Calculated properties

* rhombohedral scandium chloride Sc7Cl12 (R-3), Y-on-Sc substitution (Y_Sc) (6-fold site), 1/14 substitution: DFT-HSE06 near-Fermi-level density of states (DOS, window half-width ≈ 0.4 eV) 0.447 states/eV per atom
* trigonal lithium barium ruthenium oxide LiBa3Ru2O9 (P-3m1), neutral Li self-interstitial (Li_i), 30 atoms per supercell: vdW-DF3-opt1 near-Fermi-level density of states (DOS, window half-width ≈ 0.4 eV) 0.577 states/eV per atom
* Ba2Au3Zn4Sn (C222), neutral Sn-on-Au antisite (4-fold site), 30-atom cell: DFT-PBEsol near-Fermi-level density of states (DOS, window half-width ≈ 0.4 eV) 0.497 states/eV per atom
* cubic RhCu7 intermetallic (Fm-3m): DFT-PBEsol near-Fermi-level density of states (DOS, window half-width ≈ 0.4 eV) 0.500 states/eV per atom
* tetragonal ScHf2Pt2 intermetallic (P4/mbm), Ti-on-Sc substitution (Ti_Sc), 1/6 substitution: SG4 near-Fermi-level density of states (DOS, window half-width ≈ 0.4 eV) 0.935 states/eV per atom
* tetragonal vanadium telluride V3Te2 (I4/mmm): rev-vdW-DF2 near-Fermi-level density of states (DOS, window half-width ≈ 0.4 eV) 0.722 states/eV per atom
* cubic lead niobium fluoride PbNbF6 (Fm-3m): DFT-r2SCAN near-Fermi-level density of states (DOS, window half-width ≈ 0.4 eV) 1.028 states/eV per atom
* hexagonal LaPt4Ga6 intermetallic (P-6m2): DFT-r2SCAN near-Fermi-level density of states (DOS, window half-width ≈ 0.4 eV) 0.348 states/eV per atom
* CaMg2Au2 (P4/mmm), neutral Mg vacancy, 30-atom cell: DFT-PBEsol near-Fermi-level density of states (DOS, window half-width ≈ 0.4 eV) 0.450 states/eV per atom
* monoclinic strontium lanthanum indium nitride SrLa2InN (P2/m), Al-on-In substitution (Al_In), 1/6 substitution: DFT-PBEsol near-Fermi-level density of states (DOS, window half-width ≈ 0.4 eV) 0.635 states/eV per atom
* cubic Ti6Ir7Al16 intermetallic (Fm-3m), Cd-on-Al substitution (Cd_Al) (13-fold site), 1/16 substitution: DFT-PBEsol (remark: doubtful) near-Fermi-level density of states (DOS, window half-width ≈ 0.4 eV) 0.591 states/eV per atom
* monoclinic GeSi4C2 (Cm), Sn-on-Si substitution (Sn_Si) (site 5 of 8), 1/24 substitution: r2SCAN+SOC near-Fermi-level density of states (DOS, window half-width ≈ 0.4 eV) 0.180 states/eV per atom
* rhombohedral zirconium tantalum carbide ZrTaC2 (R-3m): r2SCAN+SOC near-Fermi-level density of states (DOS, window half-width ≈ 0.4 eV) 0.247 states/eV per atom
* monoclinic Sc6GeSe2S3 (C2/m), neutral Se vacancy (V_Se), 36 atoms per supercell: HISS near-Fermi-level density of states (DOS, window half-width ≈ 0.4 eV) 0.346 states/eV per atom
* trigonal titanium niobium tungsten nitride TiNbWN3 (P3m1), neutral N vacancy (V_N) (next to 3 Nb and 3 W), 24 atoms per supercell: DFT (LDA) near-Fermi-level density of states (DOS, window half-width ≈ 0.4 eV) 0.498 states/eV per atom
* orthorhombic MnFeAl12 intermetallic (Amm2), neutral Al vacancy (V_Al) (next to 9 Al, 1 Fe and 1 Mn), 28 atoms per supercell: DFT-PBEsol near-Fermi-level density of states (DOS, window half-width ≈ 0.4 eV) 0.376 states/eV per atom
* VW5N6 (P-6m2), C substituting for N (site 1 of 3), 1 in 24: rMS-RPBEl near-Fermi-level density of states (DOS, window half-width ≈ 0.4 eV) 0.470 states/eV per atom
* tetragonal Mg3Au12In intermetallic (P4/mmm), Ga-on-Au substitution (Ga_Au) (site 4 of 5), 1/24 substitution: r2SCAN+D3(BJ)-ATM near-Fermi-level density of states (DOS, window half-width ≈ 0.4 eV) 0.312 states/eV per atom
* rhombohedral Y2PTe (R3m), S-on-P substitution (S_P), dopant: S, 14.3%: DFT-PBEsol near-Fermi-level density of states (DOS, window half-width ≈ 0.4 eV) 0.422 states/eV per atom
* orthorhombic lanthanum zirconium silicide LaZr15Si8 (Imm2): r2SCAN+SOC near-Fermi-level density of states (DOS, window half-width ≈ 0.4 eV) 0.607 states/eV per atom
* orthorhombic V12Ga3Sn intermetallic (Pmmm): DFT-r2SCAN near-Fermi-level density of states (DOS, window half-width ≈ 0.4 eV) 1.281 states/eV per atom
* Sn2Si6C5Ge3 (Pm), neutral Si vacancy (site 3 of 6), 32-atom cell: DFT-PBEsol near-Fermi-level density of states (DOS, window half-width ≈ 0.4 eV) 0.185 states/eV per atom
* tetragonal yttrium copper selenide Y8CuSe7 (I4/mmm), P-on-Se substitution (P_Se) (site 2 of 2), 1/14 substitution: HISS near-Fermi-level density of states (DOS, window half-width ≈ 0.4 eV) 0.352 states/eV per atom
* monoclinic SnPt7Al4 intermetallic (Cm), middle dopant–dopant configuration: DFT-PBEsol near-Fermi-level density of states (DOS, window half-width ≈ 0.4 eV) 0.327 states/eV per atom
* rhombohedral MgY3Zn4 intermetallic (R-3m): BEEF-vdW near-Fermi-level density of states (DOS, window half-width ≈ 0.4 eV) 0.654 states/eV per atom
* tetragonal hafnium silicide Hf8Si (I4/mmm), Ti-on-Hf substitution (Ti_Hf) (next to 10 Hf and 2 Si), 1/24 substitution: DFT-r2SCAN near-Fermi-level density of states (DOS, window half-width ≈ 0.4 eV) 0.955 states/eV per atom
* hexagonal LaNiBi intermetallic (P63/mmc): HSEsol near-Fermi-level density of states (DOS, window half-width ≈ 0.4 eV) 0.335 states/eV per atom
* tetragonal strontium niobium oxide Sr4Nb3O10 (I4/mmm), Ba-on-Sr substitution (Ba_Sr) (9-fold site), 1/8 substitution: DFT-HSE06 near-Fermi-level density of states (DOS, window half-width ≈ 0.4 eV) 0.182 states/eV per atom
* rhombohedral Y8Sb3PTe4 (R-3m): r2SCAN+D3(BJ)+SOC near-Fermi-level density of states (DOS, window half-width ≈ 0.4 eV) 0.389 states/eV per atom
* Hf3Zr3Nb2N8 (C2/m): DFT-PBEsol (remark: doubtful: it relaxed to a cell whose proportions differ from the given one's by over 8%) near-Fermi-level density of states (DOS, window half-width ≈ 0.4 eV) 0.324 states/eV per atom
* monoclinic NiCu5Al4 intermetallic (Cm), neutral Al vacancy (V_Al) (next to 2 Al, 8 Cu and 1 Ni), 30 atoms per supercell: DFT-r2SCAN near-Fermi-level density of states (DOS, window half-width ≈ 0.4 eV) 0.327 states/eV per atom
* tetragonal titanium oxide Ti4O5 (I4/m), C-on-O substitution (C_O) (5-fold site), dopant: C, 5%: DFT-r2SCAN near-Fermi-level density of states (DOS, window half-width ≈ 0.4 eV) 0.403 states/eV per atom